First-principles data

(112̄0)-oriented Ti₂CSb surface in R3̄m, film 9.6 angstroms in thickness
functional: r2SCAN
vacuum work function: 4.02 eV